Compound & Symmetry & Method & States at Fermi level with spin-orbit coupling [per eV per atom] & Cohesive energy with spin-orbit coupling [eV/atom] \\
\hline
ScHfCoRh & F-43m & DFT-r2SCAN & 0.35 & 5.66 \\